Computed values

| crystal | space group | case | theory | remark | minimum Al-Sb bond length in the core [Å] | maximum Al–Sb bond length at the dislocation core [Å] |
|---|---|---|---|---|---|---|
| aluminium antimonide | #216 | screw-oriented perfect dislocation, Burgers vector 1/2⟨110⟩, line along ⟨110⟩, core structure: shuffle set, in the middle of a six-membered ring, dipole array with cores 21 Å apart | DFT (r2SCAN) | not checked against measurements | 2.61 | 2.88 |